Simulation summary

| Crystal | Symmetry | System | Functional | Remark | ⁹¹Zr hyperfine interaction tensor eigenvalue closest to zero [MHz] | Intermediate-magnitude principal value of the ⁹¹Zr hyperfine tensor [MHz] | Zirconium-91 principal hyperfine coupling (largest in magnitude) [MHz] |
|---|---|---|---|---|---|---|---|
| monoclinic ZrO2 | P21/c | F on O's site, charge 0, spin 1/2, on the O site with 3 Zr at a mean 2.09 Å, about C1 symmetry, nucleus: Zr with 7 O at 2.06 to 2.25 Å, 3.41 Å from the atom with the most spin | HSE06 hybrid DFT | hardly checked against measurements for such a metal; much of the isotropic part may be the PAW potential's error; the isotropic part is numerically unsure by about 3 MHz; the orbital term is left out, and may be large; the isotropic part lacks core polarization | -3.61 | -6.88 | -7.25 |
| HfZrO4 | Pc | Cu on Hf's site, polar orthorhombic phase, Hf and Zr in alternate (001) planes, charge 0, spin 3/2, about C1 symmetry, nucleus: Zr with 7 O at 2.03 to 2.29 Å, 3.62 Å from the atom with the most spin | HSE06 hybrid DFT | hardly checked against measurements for such a metal; a lower, rearranged state exists; the isotropic part is numerically unsure by about 3 MHz; the isotropic part lacks core polarization | -2.31 | -2.63 | -4.98 |